Simulation summary

According to PBE+U, monoclinic HgVF5 (space group C2/c) has a largest local spin magnetic moment μ_spin of 1.890 μB.
According to DFT (PBEsol), monoclinic Mg2ZnHgSSe3 (space group Pm) (at 4 GPa) has a V/N of 23.4 Å³ per atom.
At the vdW-DF-C09 level, orthorhombic Y4AgAuZn2 (space group Pmm2) shows a heat of formation of -0.51 eV per atom.
According to rev-vdW-DF2, rhombohedral GeI3 (space group R-3) (-1.5% biaxial strain in the (10-10) plane) has a calculated E_g of 1.47 eV.